monoclinic Ge2SiN4 in #6, sheared by +1.2% between the [001] and [010] axes by HSE06@PBE -> theoretical bandgap energy 4.39 eV
Ta2WMoP4 in P3m1 by DFT (PBE) (remark: doubtful: it includes the strain energy of another functional's geometry) -> ΔH_f -0.73 eV/atom
trigonal NbMoSSe3 in #156 by DFT (PBE) -> density of states within about 0.2 eV of the Fermi energy 0.467 states/eV per atom
rhombohedral CaMgPI in #160 by PBE+D3(BJ) -> reciprocal of the direction-averaged inverse hole effective mass 0.585 m₀